According to HSE06+D3, NaAlP2Se6 (C2) has a mean distance from Se to its nearest neighbour of 2.199 Å.
According to DFT-r2SCAN, Se3 Sr1 (Pc) has a mean distance from Se to its nearest neighbour of 2.380 Å.